M-type LuTaO4 (space group C2/c), Lu on Ta's site, in the growth that favours it most by r²SCAN with HSE06 band edges (remark: further charges may be stable) → defect formation energy E^f for a mid-gap Fermi level 0.25 eV
MgGeN2 (space group Cm, no. 8), point defect Co_Mg, 2a position, fractional coordinates 0, 0, 0, equilibrated with the crystal's decomposition phases by r²SCAN with HSE06 band edges (remark: further charges may be stable) → defect formation energy E^f for a mid-gap Fermi level 1.62 eV
Ga2CaSe4 (space group I422, no. 97), point defect Vac_Ca, in the growth environment that most promotes this defect by r²SCAN+rVV10 with HSE06 band edges → defect formation energy E^f for a mid-gap Fermi level 0.34 eV
Ga2SbP (space group I-42d, no. 122), point defect Mg_Ga, in the growth environment that most promotes this defect by r²SCAN with HSE06 band edges → defect formation energy E^f for a mid-gap Fermi level 0.29 eV